{"compound": "reduced-density amorphous InGaZnO4 (ρ = 5.24 g cm⁻³)", "system": "interstitial H (charge 0; as H on metal; nearest metals Zn at 1.8 Å, Ga at 3.1 Å, Zn at 3.2 Å, In at 3.2 Å and In at 3.3 Å)", "method": "r2SCAN meta-GGA", "remark": "not checked against measurements; a learned potential made the glass; this form is never the stable one in HSE06", "standard deviation of the whole ESR pattern from In, Ga and H hyperfine splittings [mT]": 19.4, "standard deviation of the whole ESR pattern from In, Ga and H hyperfine splittings (without the nucleus that adds most) [mT]": 4.3, "participation ratio of the spin (as a share of a cell of about 170 atoms)": 0.025}